First-principles data

1. Hg2CuTi-type Ti2CoSi, -2% biaxial strain in the (001) plane: GGA-PBE density 5.660 g/cm³, mean distance to the nearest neighbour 2.593 Å, shortest distance from Co to its first shell of neighbours 2.593 Å, longest distance from Co to its first shell of neighbours 2.593 Å, strain normal to the (001) plane 2.301 %